DFT results

Within vdW-DF-cx, a neutral Ni-on-Zn antisite (site 3 of 3) in Ni4AuZn3 [Pmma] (32-atom cell, from the pure elements) (remark: doubtful: it includes the strain energy of another functional's geometry) is found to have a ΔEf of 0.70 eV.
Within r2SCAN, a substitutional boron impurity at the carbon site (B_C) (site 1 of 3) in Ti₂W₂AlC₃ [#186] (16.7% B doping) is found to have a lattice parameter along the a axis of 3.040 Å, a lattice constant c of 23.75 Å, a doped-site bond distance d_avg, averaged over the 6 nearest neighbours of 2.185 Å and a relative change in volume per atom of 0.898 %.
A substitutional iron impurity at the nickel site (Fe_Ni) in Ti₃Ni [#44] (1 of 9 replaced) was studied in r2SCAN+SOC, where its density of states within about 0.4 eV of the Fermi energy equals 1.081 states/eV per atom.
Within r2SCAN, neutral antisite iron on the zirconium sublattice (Fe_Zr) in Zr₃FeAl₃Si₂ [#157] (27-atom supercell) (remark: doubtful) is found to have a maximum spin magnetic moment on a single atom of 3.041 μ_B.
An atomically thin sheet of SiSbSe₃ was studied in PBEsol, where its E_vac − E_VBM equals 5.36 eV.
Within r2SCAN+rVV10, MoCrAs₃P [#8] is found to have a density of states within about 0.4 eV of the Fermi energy of 0.364 states/eV per atom and a mixing energy relative to MoCrAs₄ and MoCrP₄ in the Cm structure of -3.105 meV atom⁻¹.
Within LDA, Hf₆Re₂WPt₃ [#65] is found to have a density of states within about 0.4 eV of the Fermi energy of 0.544 states/eV per atom.
Within r2SCAN+D3(BJ)-ATM, Ti₂Cu₃Al [#194] is found to have a density of states within about 0.4 eV of the Fermi energy of 0.637 states/eV per atom, a spin polarization near the Fermi level of 14.14 % and a maximum spin magnetic moment on a single atom of 1.178 μ_B.
Ba₅Sr₄Mg [#123] was studied in LDA, where its calculated band gap equals 0.00 eV.
Within PBEsol, Cs2KRbIn4O4 [P1] is found to have a harmonic average of the effective mass of holes over crystal directions of 1.075 m₀ and a mixing energy relative to CsRbIn₂O₂ and CsKIn₂O₂ in the Cm structure of 0.479 meV atom⁻¹.
Within LDA, a neutral indium vacancy defect (Vac_In) (next to 1 In, 2 S and 1 Se) in ordered In₀.₇₅Ga₀.₂₅Se₀.₂₅S₀.₇₅ [#6] (32-atom supercell) is found to have a calculated gap between the highest occupied and lowest unoccupied levels of 0.071 eV.
Within LDA, the V(001) surface [#229] (7.4 Å thick) is found to have a density of states within about 0.2 eV of the Fermi energy of 1.109 states/eV per atom.